[r²SCAN+rVV10] YPO₄(100)/KYS₂(0001) stack: ideal work of separation (W_sep) = 0.207 J m-2, shortest distance across the interface = 2.83 Å, interface dipole Δ = 0.537 eV
[r²SCAN+rVV10] P63/mmc GaS(0001) on P42/mnm TiO2(100), fit 3: ideal work of separation (W_sep) = 0.250 J m-2, shortest distance across the interface = 3.14 Å, interface dipole Δ = -0.0474 eV